Computed values

1. zirconium sulfocarbide MAX phase, geometry optimized at the r²SCAN level: r²SCAN with spin–orbit coupling Sharvin conductance per unit area through the (0001) plane 0.165 ×10¹⁵ S/m², Sharvin conductance per unit area through the (10-10) plane 0.281 ×10¹⁵ S/m², Sharvin conductance per unit area through the (11-20) plane 0.279 ×10¹⁵ S/m², Sharvin conductance per unit area through the (10-11) plane 0.278 ×10¹⁵ S/m²
2. dissociation of adsorbed 1,3-cyclohexadiene into adsorbed cyclo[CH$_{2}$CHCHCHCHCH] and adsorbed H on Ir(111), chd: 1,3-cyclohexadiene: rev-vdW-DF2 C-H separation at the saddle point for the dissociating bond 1.48 Å, imaginary frequency of the transition state (magnitude, rigid slab) 749 cm^-1, q$_{Bader}$(ads) at the TS -0.06 e, zero-point energy correction to the forward activation energy -0.11 eV
3. HfCl4 adsorbed on Cu(100), with half a layer of Cl in fourfold hollows (c(2×2)), coverage 0.99 × 10¹⁴ cm⁻², molecular state: r²SCAN+rVV10 in VASP (remark: not checked against measurements) ΔE$_{ads}$ (negative means binding) -0.46 eV
4. amorphous InGaZnO_x (In/Ga/Zn molar ratio 1/3/2), Zn atom (bonded to 4 O; 2.37 Å from the defect) at an O vacancy holding one H (charge -1; as H on metal; the missing O was bonded to 2 In and 1 Ga; nearest metals In at 1.4 Å, In at 1.8 Å, Ga at 2.3 Å, Zn at 3.4 Å and Zn at 3.4 Å): r2SCAN meta-GGA (remark: such values missed their lab check; a learned potential made the glass; metals trap two of the electrons, and in HSE06 such forms are almost never as stable as charge +1) C_Q(⁶⁷Zn) 26.5 MHz, EFG asymmetry parameter η 0.55